Computed values

Pca2_1 HfO2 (111) slab in vacuum (5 cation layers), polar axis [001], 4 added O (peroxo) per side per 45 Å² cell / LDA on r²SCAN+rVV10 geometries (remark: not checked against measurements; the relaxation didn't fully converge; unsure, as the film's gap is nearly or fully closed in r2SCAN+rVV10; without spin, though a triplet is lower in r2SCAN+rVV10; includes the effect of the field from its faces' net charge) / excess energy per surface area (mean of both faces, relative to the crystal and free O2 at 0 K): 1.767 J/m² / energy relative to the bulk monoclinic (P21/c) phase and free O2 at 0 K: 543.8 meV per cation / energy change from the bare film (per O added as a peroxide, taking up O2, negative if favorable): 0.069 eV